Crystal	Symmetry	Case	Method	Remark	Result
LaAlTa2O8	Cm	F substituting for O (site 4 of 8), 12.5% F	revPBE0	doubtful	net spin moment of the cell 0.333 μB; largest spin moment on one atom 0.215 μB
β-TaNO	-	Pt at the Ta position (Pt_Ta), substitution level 1/8	r2SCAN+rVV10	-	net spin moment of the cell 1 μB; largest spin moment on one atom 0.559 μB
hexagonal KCuSe	P63/mmc	P at the Se position (P_Se), substitution level 1/8	r2SCAN+D4	doubtful	net spin moment of the cell 0.397 μB; largest spin moment on one atom 0.036 μB
tetragonal MgHfN2	I41/amd	Au at the Mg position (Au_Mg), substitution level 1/8	MGGAC	doubtful	net spin moment of the cell 0.905 μB
trigonal Be3CdZn2Te6	P3m1	Br at the Te position (Br_Te) (site 2 of 6), substitution level 1/24	DFT-LDA	doubtful: the moment doesn't fit the electron count, so bands are partly filled on this k-mesh	net spin moment of the cell 0.503 μB; largest spin moment on one atom 0.031 μB
Li2CuO2	C2/m	Cd substituting for Li, 1 in 12	r2SCAN meta-GGA	-	net spin moment of the cell 5 μB; largest spin moment on one atom 0.589 μB
rhombohedral LiSr3TaO6	R-3c	Cd at the Li position (Cd_Li), substitution level 1/4	r2SCAN+D3(BJ)-ATM	-	net spin moment of the cell 1 μB; largest spin moment on one atom 0.215 μB
PbTi3O7	P21/m	In substituting for Ti (site 3 of 3), 1 in 12	r2SCAN+rVV10	doubtful: the moment doesn't fit the electron count, so bands are partly filled on this k-mesh	net spin moment of the cell 0.663 μB; largest spin moment on one atom 0.104 μB
rhombohedral CaSiF6 (calcium silicofluoride)	R-3	neutral Ca vacancy (V_Ca), 32 atoms/cell	DD-r2SCANH	-	net spin moment of the cell 2 μB
orthorhombic SrSc2O4 (strontium scandate)	Cmcm	neutral Sc vacancy (V_Sc), 42 atoms/cell	DFT-LDA	-	net spin moment of the cell 3 μB; largest spin moment on one atom 0.700 μB
delafossite YCuO2	R-3m	Mn substituting for Cu, 1 in 7	r2SCAN meta-GGA	-	net spin moment of the cell 4 μB; largest spin moment on one atom 3.551 μB
cubic K3Bi	Fm-3m	neutral Bi vacancy, 32-atom cell	HSE06 hybrid DFT	-	net spin moment of the cell 1 μB; largest spin moment on one atom 0.012 μB
ilmenite NiTiO3	R-3	Sn substituting for Ni, 25% Sn	r2SCAN+rVV10	not the ground state	net spin moment of the cell 6 μB; largest spin moment on one atom 1.675 μB
rock-salt calcia	Fm-3m	Br at the O position (Br_O), substitution level 1/16	DFT-LDA	doubtful	net spin moment of the cell 0.000 μB; largest spin moment on one atom 0.000 μB
monoclinic BaAs2	Pc	Pb at the As position (Pb_As) (site 4 of 6), substitution level 1/24	BEEF-vdW	-	net spin moment of the cell 0.997 μB; largest spin moment on one atom 0.163 μB
wolframite-type magnesium molybdate	P2/c	vanadium at the Mo position, substitution level 1/4	SOGGA	-	net spin moment of the cell 0.999 μB; largest spin moment on one atom 0.190 μB
tetragonal GaAl3N4	P-4m2	neutral Al vacancy (V_Al) (site 2 of 2), 32 atoms/cell	r2SCAN meta-GGA	-	net spin moment of the cell 1 μB; largest spin moment on one atom 0.391 μB
X2-yttrium monosilicate	C2/c	Pb at the Y position (Pb_Y) (6-fold site), substitution level 1/8	r2SCAN meta-GGA	-	net spin moment of the cell 1 μB; largest spin moment on one atom 0.270 μB
tetragonal Tl5Te2Br	I4/mcm	neutral Br vacancy (V_Br), 32 atoms/cell	DSH	doubtful	net spin moment of the cell 0.000 μB; largest spin moment on one atom 0.000 μB
ZrGeSiN4	I212121	Bi substituting for Ge, 1 in 4	r2SCAN meta-GGA	doubtful	net spin moment of the cell 0.500 μB; largest spin moment on one atom 0.116 μB
InGaAl2P4	P-4m2	neutral In vacancy, 32-atom cell	r2SCAN+D4	doubtful: the moment doesn't fit the electron count, so bands are partly filled on this k-mesh	net spin moment of the cell 2 μB; largest spin moment on one atom 0.260 μB
rhombohedral NaYSSe	R3m	P at the Se position (P_Se), substitution level 1/7	DFT (PBEsol)	doubtful: the moment doesn't fit the electron count, so bands are partly filled on this k-mesh	net spin moment of the cell 0.600 μB; largest spin moment on one atom 0.246 μB
monoclinic In2Ga3AsSb4	Cm	neutral Sb-on-Ga antisite defect (Sb_Ga) (site 2 of 3), 30 atoms/cell	DFT-LDA	doubtful	net spin moment of the cell 0.233 μB; largest spin moment on one atom 0.019 μB
γ-tellurium dioxide	-	Br at the O position (Br_O) (next to 1 Te), substitution level 1/16	LAK	-	net spin moment of the cell 1 μB; largest spin moment on one atom 0.404 μB